Simulation summary

AgCu2Ga2 (space group P4/mbm), point defect Zn_Cu, substitution level 1/12 by DFT (r2SCAN) → lattice constant a 7.293 Å, lattice constant c 2.740 Å, mean distance from the doped site to its 12 nearest neighbours 2.768 Å, change in volume per atom 1.174 %